Simulation summary

We ran r²SCAN+rVV10 on TiN in P-6m2 (constrained to the MoN lattice) and found that its near-Fermi-level density of states (DOS, window half-width ≈ 0.2 eV) is 0.251 states/eV per atom, its Fermi velocity averaged over the Fermi surface is 3.539 10⁵ m/s, its degree of spin polarisation around EF is 4.01 % and its highest spin moment of any atom is 0.604 μB.

When NbMoN in P4/nmm is calculated with WC, the near-Fermi-level density of states (DOS, window half-width ≈ 0.2 eV) is 0.304 states/eV per atom.

When La2RuAgC in P4/mmm is calculated with DFT-LDA, the near-Fermi-level density of states (DOS, window half-width ≈ 0.2 eV) is 0.541 states/eV per atom.

We ran r2SCAN meta-GGA on TiRhNiCu in Pmmm (constrained to the HfRhNiCu lattice) and found that its near-Fermi-level density of states (DOS, window half-width ≈ 0.2 eV) is 0.369 states/eV per atom, its Fermi velocity averaged over the Fermi surface is 2.463 10⁵ m/s and its highest spin moment of any atom is 0.000 μB.

We ran optB86b-vdW on Fe2Ga2S5 in P-3m1 ([11-20] axis strained uniaxially by +1.2%) (remark: not the ground state) and found that its near-Fermi-level density of states (DOS, window half-width ≈ 0.2 eV) is 0.890 states/eV per atom, its degree of spin polarisation around EF is -65.48 % and its highest spin moment of any atom is 3.243 μB.

We ran HSE06 hybrid DFT on In4Bi in P-3m1 (+1.6% uniaxial strain along [1-100], other dimensions held) and found that its near-Fermi-level density of states (DOS, window half-width ≈ 0.2 eV) is 0.378 states/eV per atom, its strain energy is 1.295 meV atom⁻¹ and its longitudinal stress in uniaxial tension (+) or compression (−) is 0.911 GPa.

When CdPtNiZn in I-4m2 is calculated with DFT-LDA, the near-Fermi-level density of states (DOS, window half-width ≈ 0.2 eV) is 0.332 states/eV per atom and the Fermi velocity averaged over the Fermi surface is 7.803 10⁵ m/s.

When Zr2Ga in I4/mcm is calculated with HISS+SOC, the near-Fermi-level density of states (DOS, window half-width ≈ 0.2 eV) is 0.764 states/eV per atom.

We ran DFT (PBEsol) on NiAs-type AlP in P6_3/mmc (pressure: 4 GPa) and found that its near-Fermi-level density of states (DOS, window half-width ≈ 0.2 eV) is 0.174 states/eV per atom and its Fermi velocity averaged over the Fermi surface is 5.782 10⁵ m/s.

We ran DFT (PBEsol) on ScHfIr2 in Fm-3m and found that its near-Fermi-level density of states (DOS, window half-width ≈ 0.2 eV) is 0.772 states/eV per atom, its Fermi velocity averaged over the Fermi surface is 5.016 10⁵ m/s, its direction-averaged Drude plasma frequency is 6.224 eV and its direction-averaged ρλ is 7.537 10⁻¹⁶ Ω m².

We ran HISS on MgScSe2 in R-3m and found that its near-Fermi-level density of states (DOS, window half-width ≈ 0.2 eV) is 0.387 states/eV per atom and its Fermi velocity averaged over the Fermi surface is 5.116 10⁵ m/s.

We ran HSE06 hybrid DFT on TiGe in P6_3/mmc and found that its near-Fermi-level density of states (DOS, window half-width ≈ 0.2 eV) is 0.161 states/eV per atom and its Fermi velocity averaged over the Fermi surface is 2.847 10⁵ m/s.

We ran HSE06 hybrid DFT on Sc6Ga2N in Fm-3m (+0.5% equibiaxial strain in (001)) and found that its near-Fermi-level density of states (DOS, window half-width ≈ 0.2 eV) is 0.777 states/eV per atom.

We ran PBEsol+SOC on VZn3 in Fm-3m and found that its near-Fermi-level density of states (DOS, window half-width ≈ 0.2 eV) is 0.733 states/eV per atom and its largest magnitude of the atomic orbital moment μL is 0.050 μB.

We ran rSCAN on PbMgBiH in P4/nmm and found that its near-Fermi-level density of states (DOS, window half-width ≈ 0.2 eV) is 0.067 states/eV per atom.

When orthorhombic Ag3Sn ([010] axis strained uniaxially by -0.75%) is calculated with r2SCAN meta-GGA (remark: doubtful), the near-Fermi-level density of states (DOS, window half-width ≈ 0.2 eV) is 0.252 states/eV per atom.

When ScZrNi2 in P4/mmm (on the lattice of ScZrRu2) is calculated with OFR2, the near-Fermi-level density of states (DOS, window half-width ≈ 0.2 eV) is 0.920 states/eV per atom and the Fermi velocity averaged over the Fermi surface is 3.902 10⁵ m/s.

We ran optB86b-vdW on ordered Si2.5Ge1.5C in Cm and found that its near-Fermi-level density of states (DOS, window half-width ≈ 0.2 eV) is 0.077 states/eV per atom.

We ran HSE06 hybrid DFT on Ti2TaAl3 in Pmmm and found that its near-Fermi-level density of states (DOS, window half-width ≈ 0.2 eV) is 0.434 states/eV per atom, its arithmetic mean of the Voigt and Reuss shear moduli is 86.64 GPa, its aggregate Young's modulus Y (VRH) is 214.4 GPa, its Voigt-Reuss-Hill Poisson ratio ν_VRH is 0.237, its polycrystalline longitudinal sound velocity is 6.417 km/s and its transverse sound velocity vt of the polycrystalline aggregate is 3.765 km/s.

When Ti4Si3Pd in P4/mmm is calculated with optB88-vdW, the near-Fermi-level density of states (DOS, window half-width ≈ 0.2 eV) is 0.747 states/eV per atom.

When Mn2GeSe4 in Cmmm is calculated with DFT-LDA (remark: not the ground state), the near-Fermi-level density of states (DOS, window half-width ≈ 0.2 eV) is 0.480 states/eV per atom and the highest spin moment of any atom is 3.920 μB.

When Ge3Si2C in I-4m2 is calculated with BEEF-vdW, the near-Fermi-level density of states (DOS, window half-width ≈ 0.2 eV) is 0.037 states/eV per atom, the arithmetic mean of the Voigt and Reuss shear moduli is 64.27 GPa, the aggregate Young's modulus Y (VRH) is 154.4 GPa, the c11 is 173.0 GPa, the c12 is 30.88 GPa and the c13 is 52.01 GPa.

When HfPd6Zn in P4/mmm is calculated with HSE06 hybrid DFT, the near-Fermi-level density of states (DOS, window half-width ≈ 0.2 eV) is 0.471 states/eV per atom.

When NbVIr2 in P4/mmm is calculated with TM, the near-Fermi-level density of states (DOS, window half-width ≈ 0.2 eV) is 0.860 states/eV per atom and the Fermi velocity averaged over the Fermi surface is 4.190 10⁵ m/s.

When PdIn2 in I4/mcm is calculated with vdW-DF-cx (remark: doubtful), the near-Fermi-level density of states (DOS, window half-width ≈ 0.2 eV) is 0.377 states/eV per atom.

We ran HSE12 on Ba2Ir in P6_3mc and found that its near-Fermi-level density of states (DOS, window half-width ≈ 0.2 eV) is 0.548 states/eV per atom.

We ran DFT (PBEsol) on GaB4N4P in R3m and found that its near-Fermi-level density of states (DOS, window half-width ≈ 0.2 eV) is 0.052 states/eV per atom.

We ran HISS+SOC on AgAu2Al in Cm (constrained to the MgAu2Al lattice) and found that its near-Fermi-level density of states (DOS, window half-width ≈ 0.2 eV) is 0.248 states/eV per atom and its Fermi velocity averaged over the Fermi surface is 11.46 10⁵ m/s.

We ran r²SCAN+SOC on CaAgIn2 in R3m and found that its near-Fermi-level density of states (DOS, window half-width ≈ 0.2 eV) is 0.348 states/eV per atom and its Fermi velocity averaged over the Fermi surface is 8.025 10⁵ m/s.

When PtTe in R-3m ([1-100] axis strained uniaxially by +1.2%) is calculated with N12-SX, the near-Fermi-level density of states (DOS, window half-width ≈ 0.2 eV) is 0.376 states/eV per atom and the Fermi velocity averaged over the Fermi surface is 9.500 10⁵ m/s.

We ran optB86b-vdW on C54-TiSi2 ([100] axis strained uniaxially by +2.4%) and found that its near-Fermi-level density of states (DOS, window half-width ≈ 0.2 eV) is 0.368 states/eV per atom.

We ran WC on YRuAl in P-6m2 (constrained to the YRuGa lattice) and found that its near-Fermi-level density of states (DOS, window half-width ≈ 0.2 eV) is 0.648 states/eV per atom and its Fermi velocity averaged over the Fermi surface is 4.631 10⁵ m/s.